First-principles data

| Formula | Space group | Theory | Spectral extent of optical hyperbolicity [eV] | Average interband ε₂ between 800 and 2500 nm |
|---|---|---|---|---|
| AuSn₂Bi | R3m | r2SCAN+rVV10 | 0.00 | 61 |
| Ru₅Al₆ | Immm | r²SCAN | 0.00 | 29 |
| PdGe₄ | P4/nbm | r2SCAN+rVV10 | 0.00 | 61 |
| ZrTiCSb | P-6m2 | r²SCAN | 0.00 | 31 |
| SrZn3 | Cmcm | r²SCAN | 0.00 | 31 |
| TmNiP | P6₃/mmc | r²SCAN | 0.00 | 16 |
| ZrAuZn | P6₃/mmc | r²SCAN | 0.00 | 32 |
| Sr₃PdPt₆B₂ | R-3m | r²SCAN | 0.00 | 40 |
| CaAuGa₂ | Cmcm | r²SCAN | 0.00 | 30 |
| Ca₄Pd₃Ge | Pmm2 | r²SCAN | 0.06 | 28 |
| MgAg4Al2 | R-3m | r²SCAN | 0.00 | 37 |
| Ca₃Pd₈Au | R3m | r²SCAN | 0.00 | 42 |